DFT results

Cu3CsS2 (P-3m1), -4.5% [1-100] uniaxial strain, lateral dimensions fixed
functional: PBE
lowest optical phonon at the zone centre (negative if imaginary): 54.35 cm⁻¹
mean electronic relative permittivity: 5.051
long-wavelength refractive index (mean over directions): 2.248

Ba2STe (R-3m)
functional: PET-OMat-S (machine-learned potential)
formation energy: -1.91 eV per atom

NbLaMg2O6 (C2/m)
functional: PBE
formation energy: -2.80 eV per atom

Zn2CuO3 (Cm)
functional: vdW-DF-C09
largest spin moment on one atom: 0.002 μB

AlGaHgTe4 (I-4)
functional: PET-OMAD-S (machine-learned potential)
lowest optical phonon at the zone centre (negative if imaginary): 38.22 cm⁻¹

Pb2SSeTe2 (C2/m), fixed Sn2SSeTe2 cell
functional: PBEsol
calculated band gap: 0.00 eV

TiZrHfPb3O9 (P3m1)
functional: PBEsol
remark: doubtful
mean electron effective mass: 1.32 electron masses

SnSi3O8 (C2)
functional: PBE
mean distance from the Sn site to its 4 nearest neighbours: 1.958 Å

Sn3SiO8 (Cmmm)
functional: r²SCAN
hole mass (harmonic mean over directions): 1.545 m_e

Hg5S3Se2 (R3m)
functional: Stillinger-Weber (force field)
remark: without LO-TO splitting
highest zone-center phonon frequency: 342 cm⁻¹

Cu3MnCs4F12 (Im-3m)
functional: r²SCAN
largest spin moment on one atom: 4.350 μB

CuCsO2 (Cmcm)
functional: r²SCAN
calculated band gap: 1.14 eV

LiCdAuSn (F-43m), on the lattice of LiMgAuSn
functional: r²SCAN+rVV10
calculated band gap: 0.00 eV

CdMgSe2 (P63mc), fixed MgZnSe2 cell
functional: PBE
lowest optical phonon at the zone centre (negative if imaginary): 23.58 cm⁻¹

Ti2LaNaO6 (P4/mmm), -0.8% [110] uniaxial strain
functional: PBEsol
volume: 11.5 Å³ per atom

cubic perovskite IrSrO3 (Pm-3m)
functional: PBEsol
density: 8.814 g/cm³
mean distance to the nearest neighbour: 2.140 Å
lattice constant a: 3.953 Å
mean distance from the Ir site to its 6 nearest neighbours: 1.976 Å

AlInN2 (P3m1)
functional: PBE0@PBE
calculated band gap: 2.39 eV
measured: Al0.5In0.5N (alloy, wurtzite, P63mc): optical gap = 2.56 eV (film, sputtered on sapphire, degenerate n-type 10^20-10^21 cm-3, Burstein-Moss shifted)

Nb2TaN3 (P-6m2)
functional: rev-vdW-DF2
formation energy: -1.44 eV per atom

Nb3TaS4Se4 (P3m1)
functional: PBE+D3(BJ)
volume: 20.0 Å³ per atom

CdHgZnTe3 (Imm2)
functional: PBEsol
formation energy: -0.29 eV per atom

GaInCu2O4 (P-3m1)
functional: LDA
remark: doubtful
hole mass (harmonic mean over directions): 2.343 m_e

Al2GaSb3 (Imm2), +2.25% [010] uniaxial strain
functional: PBEsol
remark: without LO-TO splitting
highest zone-center phonon frequency: 309 cm⁻¹

Ni3TeO6 (R3)
functional: B3LYP
net magnetic moment: 0.20 μB per atom

AlIn2SbAs2 (I-4m2), under biaxial strain of -1% in the (001) plane
functional: PET-OMat-S (machine-learned potential)
volume: 29.2 Å³ per atom